{"formula": "Hf2Ti2NbN5", "sg": "I4mm", "xc": "PET-OMat-S (machine-learned potential)", "volume [Å³ per atom]": 11}
{"formula": "Sb₂S₂Te", "sg": "I4/mmm", "xc": "DFT (PBE)", "lattice constant a [Å]": 4.524, "lattice constant c [Å]": 12.67, "density [g/cm³]": 5.575, "mean distance to the nearest neighbour [Å]": 2.871, "shortest distance from Te to its first shell of neighbours [Å]": 3.638, "longest distance from Te to its first shell of neighbours [Å]": 3.892}
{"formula": "Ge₂PBr", "case": "freestanding sheet, +2% equibiaxial in-plane strain", "xc": "DFT (LDA)", "electron effective mass [electron masses]": 0.18}
{"formula": "Cd₂SeTe", "sg": "P4̄m2", "xc": "PET-MAD-S 1.6+D3(BJ) (machine-learned potential)", "shear modulus (Hill average) [GPa]": 13.48, "Young's modulus (Hill average) [GPa]": 36.69, "energy relative to the P3m1 structure [meV/atom]": -8.21, "Poisson's ratio (Hill average)": 0.360, "longitudinal speed of sound in a polycrystal [km/s]": 3.293, "transverse speed of sound in a polycrystal [km/s]": 1.538}